First-principles data

compound, symmetry, theory, result
hexagonal Lu5Sn3O, P6_3/mcm, r2SCAN, average QTAIM charge of Lu 1.51 e; average QTAIM charge of Sn -2.00 e; average QTAIM charge of O -1.52 e
trigonal K2ZrAs2O6, P-3m1, r2SCAN, electric field gradient Vzz at O 9.71 ×10²¹ V/m²; asymmetry parameter of the electric field gradient at O 0.12; magnitude of the O quadrupole coupling constant 6.01 MHz; highest pure quadrupole resonance frequency of oxygen 1.80 MHz
tetragonal Ir5Ge7, I4mm, r2SCAN, bulk modulus B 188 GPa
tetragonal SrNiSn3, I4mm, r2SCAN, interband contribution to ε2 at 3 eV 13; interband contribution to ε2 at 5 eV 6.3
monoclinic LaAtCl2, P2_1/m, r2SCAN+rVV10 shifted to the HSE06 gap, n(0) 2.15; electronic contribution to the dielectric constant 4.60; n at 589 nm 2.23; Δn(λ → ∞) 0.088; Δn at 589 nm 0.108; Abbe number (νd) 19
monoclinic LaIr3P2, C2/m, r2SCAN, La 5d orbital occupancy per atom 2.3; occupied La 5d band center relative to the Fermi level -3.64 eV; La 4f orbital occupancy per atom 0.3; occupied La 4f band center relative to the Fermi level -2.34 eV; Ir 5d orbital occupancy per atom 7.9; occupied Ir 5d band center relative to the Fermi level -3.45 eV
MgZrAg2, Fm-3m, r2SCAN, average QTAIM charge of Mg 1.55 e; average QTAIM charge of Zr 1.46 e; average QTAIM charge of Ag -1.51 e
Ba2LaUS6, P21/c, r2SCAN+rVV10, shortest U–S distance 2.60 Å; shortest La–S distance 2.83 Å; shortest Ba–S distance 3.14 Å